Simulation summary

- monoclinic rhodium sulfide Rh3S8 (P2_1/c): r2SCAN meta-GGA Rh 4d PDOS per atom integrated over occupied states 7.9, Rh 4d-band center vs. E_F (occupied states) -3.83 eV, S 3p PDOS per atom integrated over occupied states 4.2, S 3p-band center vs. E_F (occupied states) -5.29 eV
- monoclinic lithium neodymium thulium selenide Li2NdTmSe4 (P2/m): r2SCAN meta-GGA electron effective mass along b 0.40 mₑ, effective electron mass along c* 0.44 mₑ, effective electron mass in the a direction 0.63 mₑ
- monoclinic manganese tin selenide MnSnSe3 (P2_1/m): r2SCAN+rVV10 maximum sphere-projected spin moment 4.07 μB
- orthorhombic calcium copper silicide Ca2CuSi3 (Fmmm): r2SCAN meta-GGA PDOS(E_F) of calcium 3d orbitals per eV per atom of Ca 0.14, PDOS(E_F) of copper 3d orbitals per eV per atom of Cu 0.030, PDOS(E_F) of silicon 3p orbitals per eV per atom of Si 0.13